First-principles data

| compound | case | theory | ¹⁴N principal hyperfine coupling constant (smallest in magnitude) [MHz] | intermediate-magnitude principal value of the ¹⁴N hyperfine tensor [MHz] | principal ¹⁴N hyperfine coupling constant of largest magnitude [MHz] | part of the ¹⁴N hyperfine constant a_iso due to core-electron spin polarization [MHz] |
|---|---|---|---|---|---|---|
| 2H-AlN | Ir on the Al site, charge +1, spin 1/2, about C1 symmetry, nucleus: N with 3 Al at 1.87 to 1.92 Å and 1 Ir at 1.97 Å, 1.97 Å from the atom with the most spin | HSE | 2.83 | 4.15 | 23.1 | -5.21 |